Calculated properties

Calculations on the (010) surface of Ge2STe (Cm) (6.0 Å film) with DFT-PBE yield a conduction band minimum below the vacuum level of 4.20 eV.
Calculations on an AlAs3GaIn(010) slab (Cm, No. 8) (slab thickness = 6.2 Å) with revPBE yield a conduction band minimum below the vacuum level of 4.54 eV.